{"compound": "Mg_In + H near the interface of amorphous Al2O3 on amorphous In3GaZn2O8", "system": "2.4 Å into the amorphous In3GaZn2O8 from interface 1", "method": "TASK", "remark": "one site in one model; one charge is only metastable; the glass itself may hold the carrier; involves a charge at which the stack's own anions bond to each other; the same calculation in HSE06 missed its lab check", "+2/0 CTL referenced to the VBM of amorphous In3GaZn2O8 [eV]": -0.24}